Computed values

dangling bond of N3≡Ga• type near the SiO2 interface with both polar faces of GaN, 0.7 Å into the GaN from interface 1, the Ga face, (0001), of GaN against SiO2, total charge 0, reaction: Ga• + NH3 → Ga-NH2 + H by LC-ωPBE (remark: one path at one site in one model; the dangling bond's spin starts on another atom; the released atom ends up bonded, not free; not checked against measurements) => initial-state energy relative to the isolated neutral dangling bond and gas-phase NH3 -0.93 eV, E_TS relative to neutral DB + NH3(g) 0.46 eV, formation energy of the final state from the neutral dangling bond and gas-phase NH3 0.40 eV
P21/c Hf0.5Zr0.5O2 with 6.25% of the cations replaced by Ce, film constrained in plane to the (001) net of the polar phase, biaxially strained by -2%, own lowest-energy orientation, alloy modeled by one Hf15Zr15Ce2O64 SQS by DFT-LDA (remark: not checked against measurements) => ΔE relative to the polar Pca2_1 film -16.1 meV per formula unit
1L-Ga2S3 (α-In2Se3 type), at -2% biaxial strain, uniform polarization reversal at fixed lattice, starting with the fourfold metal below and sixfold above, s is the path length over all atoms by r2SCAN+rVV10 (remark: not checked against measurements) => height of the middle anion above the metals' mean at s = 1.92 Å 0.00 Å
a-Ga-Zn-O (cation ratio Ga:Zn = 1:2), Zn atom (neighbours O at 1.89, 1.95 and 1.96 Å; nearest metal Ga at 2.94 Å; 3.89 Å from the defect) at an O vacancy (charge +1; the missing O was bonded to 1 Ga and 3 Zn; nearest metals Ga at 1.9 Å, Zn at 2.2 Å, Zn at 2.3 Å, Zn at 2.5 Å and Zn at 3.5 Å) by LAK on r2SCAN geometries (remark: not checked against measurements; a learned potential made the glass; it may ionize in a larger cell; the isotropic part lacks core polarization; this form is never the stable one in HSE06) => Fermi contact term a_iso for ⁶⁷Zn 24.0 MHz, smallest-magnitude principal value of the ⁶⁷Zn hyperfine tensor 23.3 MHz, principal ⁶⁷Zn hyperfine coupling constant of intermediate magnitude 23.6 MHz, largest-magnitude principal component of the zinc-67 hyperfine interaction 25.0 MHz
the gas-phase ion-pair formation e⁻ + IrH(CO)2 → Ir(CO)2⁺ + H⁻ + e⁻ by r2SCAN-D4//ωB97X-D3(BJ) (remark: not checked against measurements; a ground state's spin is unsure) => 0 K thermochemical threshold energy 10.74 eV
third transition state in the aqueous cleavage of the Si-O bond of SiF-O at a corner of the cage Si4O6, whose other corners bear H (a cluster model of SiO2) by HF2⁻, 3 further explicit waters, etchant at 1 mol/L, associative path; at this point: Si-O breaks and H transfer by ωB97M-V/SMD//B3LYP-D4 => Wiberg bond index of the Si–O bond to the leaving group 0.37, q_IAO(central Si) 1.92 e, charge of the departing O atom in the intrinsic atomic orbital basis -0.92 e
an isolated pair of neutral V and Co atoms, lowest electronic state found, classical scattering by the repulsive part of the potential, by centre-of-mass energy by scalar-relativistic r2SCAN (remark: not checked against measurements) => cross section for momentum transfer at an energy of 100 eV 2.87 Å², cross section for momentum transfer at an energy of 300 eV 1.81 Å², cross section for momentum transfer at an energy of 1000 eV 0.999 Å², cross section for momentum transfer at an energy of 3000 eV 0.520 Å²
alpha-quartz O2Si [#154], vacancy–germanium defect pair (V(O)–Ge(Si)), charge -1, spin 1/2, about C1 symmetry, nucleus: Ge with 3 O at 1.84 to 1.87 Å and 1 Si at 2.62 Å, part of the defect and with the most spin by PBEsol on HSE06 geometries (remark: a lower, rearranged state exists; the isotropic part lacks core polarization) => isotropic ⁷³Ge hyperfine constant -483 MHz, anisotropic ⁷³Ge hyperfine coupling constant b (A∥ = a + 2b) -9.14 MHz